Calculated properties

Task: estimate the LAK on r²SCAN geometries result for an O atom (bonded to 2 In and 1 Ga; 3.48 Å from the defect) at interstitial H (charge -1; as H on metal; nearest metals Zn at 1.6 Å, Zn at 1.7 Å, Ga at 3.0 Å, In at 3.1 Å and Zn at 3.1 Å) in low-density amorphous InGaZnO4 (5.24 g/cm³) (remark: such values missed their lab check; a learned potential made the glass; usually not the lowest form at this charge; includes a lasting rearrangement of the glass).
Answer: NQCC C_Q for ¹⁷O 4.28 MHz